First-principles data

* hexagonal Be (space group P6_3/mmc, No. 194), uniaxial strain ε = +1.2% along [0001]: MACE-MPA-0 (machine-learned potential) strain energy 1.045 meV atom⁻¹, uniaxial normal stress (compression negative) 3.512 GPa
* rock-salt CaSe, (001) biaxial strain, ε = -1%: PET-OMat-S (machine-learned potential) strain energy 1.942 meV atom⁻¹, ⟨σ_∥⟩ (tension positive) -1.190 GPa
* β-NaN3, [0001] axis strained by +3%, remaining dimensions unchanged: PET-OMAD-S (machine-learned potential) strain energy 3.546 meV atom⁻¹, uniaxial normal stress (compression negative) 2.558 GPa
* trigonal GaAlN2 (space group P3m1, No. 156), (0001) biaxial strain, ε = +1%: PET-OMAD-S (machine-learned potential) strain energy 2.905 meV atom⁻¹, ⟨σ_∥⟩ (tension positive) 4.213 GPa
* MgO, (111) biaxial strain, ε = -3.6%: rigid-ion Morse (force field) strain energy 29.11 meV atom⁻¹, ⟨σ_∥⟩ (tension positive) -14.43 GPa
* graphite (C) (space group P63/mmc), -4.5% uniaxial strain along [11-20], other dimensions held: GFN1-xTB (tight binding) strain energy 68.44 meV atom⁻¹, uniaxial normal stress (compression negative) -59.85 GPa
* cubic BP, uniaxial strain ε = -1% along [110]: PET-MAD-S 1.6 (machine-learned potential) strain energy 1.324 meV atom⁻¹, uniaxial normal stress (compression negative) -3.737 GPa
* rhombohedral Al4C3 (space group R-3m, No. 166), uniaxial strain ε = +2.25% along [0001]: LDA strain energy 6.250 meV atom⁻¹, uniaxial normal stress (compression negative) 7.858 GPa
* antifluorite Li2S (space group Fm-3m), +1.5% biaxial strain in the (110) plane: PET-MAD-S 1.6 (machine-learned potential) strain energy 2.110 meV atom⁻¹, ⟨σ_∥⟩ (tension positive) 1.416 GPa
* w-BN (space group P6_3mc, No. 186), (10-10)-plane biaxial strain: +2%, cell clamped out of plane: non-SCC DFTB (tight binding) strain energy 10.80 meV atom⁻¹, ⟨σ_∥⟩ (tension positive) 12.85 GPa
* HfSiC2 (space group P3m1), +3% uniaxial strain along [1-100], other dimensions held: PBE strain energy 9.796 meV atom⁻¹, uniaxial normal stress (compression negative) 7.731 GPa
* hexagonal SiGe (space group P-6m2, No. 187), (10-10) biaxial strain, ε = -1.2%: BLYP strain energy 3.300 meV atom⁻¹, ⟨σ_∥⟩ (tension positive) -1.982 GPa